Calculated properties

Compound; Space group; Theory; ε∞ (polaron model input)
Cs₂F₄OTe; Cmcm; perturbation theory for the dielectric response (r2SCAN); 2.51